First-principles data

LDA gives a free-standing 2D crystal of GeSb2STe3 a length of lattice vector a of 4.069 Å, an average nearest-neighbor distance of 2.853 Å and a geometric thickness (center to center of the outermost atoms) of 10.35 Å.